According to B3LYP, ordered Cd₀.₀₆₂₅Zn₀.₉₃₇₅BeSe₂ (I4̄) has a V/N of 20.8 Å^3/atom.

At the DD-r²SCANH with spin-orbit coupling level, arsenic dioxide (Pnma) shows a calculated electronic band gap of 7.00 eV.

At the r2SCAN level, MnFeCoNi (F4̄3m) shows a ΔEf of -0.20 eV atom⁻¹.

According to the study of adsorption in HSE06 (starting from r²SCAN's structures), a (101̄4)-oriented PrTiN₂ surface (R3̄m) has a H adsorption energy (HSE06) of -0.59 eV, a N adsorption energy (HSE06) of 0.57 eV and an E_ads(H) − E_ads(N) (HSE06) of -1.159 eV.

According to r²SCAN+rVV10, Nb₃Te₄ (P6₃/m) has a surface energy γ of the lowest-energy face in its most stable termination of 0.31 J/m² and a Φ (lowest-energy face, lowest-energy termination) of 4.74 eV.

According to r²SCAN+rVV10, Ag₂CdSnS₄ (Pm) has a V/N of 24.4 Å^3/atom.

According to r²SCAN+U with independent particles and HSE06's gap, at long wavelengths, YMoO3 (Pnma) (gap: HSE06, wavelength: 589, thickness: 500) has a long-wavelength refractive index (IPA) of 2.26 and a static birefringence Δn (IPA) of 0.084.

At the G0W0 from r²SCAN level, In₂GeSe (I4̄2d) (start: r²SCAN) shows a minimum direct gap from r²SCAN-based G₀W₀ of 0.40 eV and a ΔEg (direct minus fundamental, G0W0 from r²SCAN) of 0.00 eV.